ordered Hf$_{0.5}$Zr$_{0.5}$O$_2$ in Cmmm, No. 65, $\mathrm{C_{i}}$ | r²SCAN with HSE06 band edges (remark: a lower state may be missing; the host's gap may be too narrow) | (4+/2+) defect level above the top of the valence band: 3.13 eV | (4+/2+) defect level below the bottom of the conduction band: 2.17 eV | (2+/0) defect level above the top of the valence band: 3.15 eV | (2+/0) defect level below the bottom of the conduction band: 2.15 eV | (0/2−) defect level above the top of the valence band: 3.23 eV | (0/2−) defect level below the bottom of the conduction band: 2.07 eV